Crystal & Case & Theory & Remark & ⁷¹Ga quadrupole coupling constant (C_Q) [MHz] & Asymmetry parameter η of the electric field gradient tensor \\
\hline
non-crystalline Ga2O3 & Ga atom (bonded to 4 O at 1.82 to 1.87 Å), defect-free, quenched sample 7 & r²SCAN & such values missed their lab check; a learned potential made the glass & -14.3 & 0.48 \\